First-principles data

With HSE06 on r2SCAN geometries, we obtain for an O atom (bonded to 1 In and 3 Zn; 2.96 Å from the defect) at an O vacancy with one H 4.0 Å away (charge -1; as H on metal; the missing O was bonded to 4 Zn; the metals nearest to the vacant site are In at 1.9 Å, Zn at 2.0 Å, Zn at 2.0 Å, Zn at 2.0 Å and In at 3.2 Å) in amorphous InZnO_x (In/Zn = 1/5) (remark: such values missed their lab check; a learned potential made the glass; it may ionize in a larger cell; metals trap two of the electrons, and in HSE06 such forms are almost never as stable as charge +1) a ¹⁷O quadrupolar coupling constant C_Q of 3.56 MHz.

Calculations on an O atom (bonded to 3 In and 1 Ga at 1.83 to 2.55 Å) in amorphous InGaO_x (In/Ga = 3/1) (defect-free, melt-quenched sample 7) with DFT-r2SCAN (remark: such values missed their lab check; a learned potential made the glass) yield a ¹⁷O quadrupolar coupling constant C_Q of 2.78 MHz and a quadrupole asymmetry parameter η of 0.58.

With LAK on r2SCAN geometries, we obtain for an O atom (bonded to 3 In; 2.43 Å from the defect) at interstitial H (charge +1; as a hydroxyl; nearest metals Zn at 2.4 Å, In at 2.7 Å, In at 2.8 Å, In at 3.0 Å and In at 3.5 Å) in amorphous InZnO_x (In/Zn = 5/1) (remark: such values missed their lab check; a learned potential made the glass) a ¹⁷O quadrupolar coupling constant C_Q of 2.15 MHz.

With DFT-r2SCAN, we obtain for an O atom (bonded to 3 In at 2.05 to 2.08 Å) in amorphous In2O3 (defect-free, melt-quenched sample 7) (remark: such values missed their lab check; a learned potential made the glass) a ¹⁷O quadrupolar coupling constant C_Q of 5.84 MHz and a quadrupole asymmetry parameter η of 0.08.